DFT results

Te3 Y4 [R3̄m] / LDA / lowest Γ-point phonon frequency excluding acoustic modes (imaginary reported as negative): 58.97 cm-1